- In₂NSb (R3m), (11-20) facet, slab thickness = 7.8 Å: PBEsol nearest-neighbor distance averaged over all atoms 2.306 Å, slab thickness d between the centres of the outermost atoms 7.500 Å, minimum atomic pair distance r_min 2.096 Å